Compound  Symmetry  System  Functional  Result
Mo1 N4 Ti4  I4/m  (100)-oriented surface, 9.9 Å thick  PBEsol  calculated bandgap energy 0.00 eV
Cu1 Hf1 Pd2  P4/mmm  V_Pd[0] defect, 32-atom host supercell  PBEsol  density of states within about 0.4 eV of the Fermi energy 0.353 states/eV per atom
Pb6 Sr1 Y1  Fm-3m  Ga_Pb defect, 1/24 substitution  r2SCAN  density of states within about 0.4 eV of the Fermi energy 0.413 states/eV per atom
orthorhombic perovskite LaYO3  -  (100)-oriented surface, 6.0 Å thick  PBEsol  surface energy γ 1.05 J m⁻²
Ga1 In3 Sb4  P-4m2  Ge_Ga defect, 1/4 substitution  HSE06  calculated highest occupied to lowest unoccupied eigenvalue gap 0.000 eV
Mo3 Nb4 W2  P-3m1  -  MACE-MPA-0 (machine-learned potential)  elastic stiffness coefficient c44 122.0 GPa; Poisson's ratio νH in the Hill approximation 0.355; longitudinal wave speed cL in a polycrystal 5.875 km/s; transverse acoustic velocity vT in polycrystalline form 2.785 km/s; Debye temperature from elastic constants 364.1 K
Mg1 O3 Zr1  R-3  (11-20)-oriented surface, 8.0 Å thick  MACE-MPA-0 (machine-learned potential)  surface energy γ 1.29 J m⁻²
Cs1 N4 Rb1 V2  F-43m  -  HSEsol  calculated bandgap energy 1.26 eV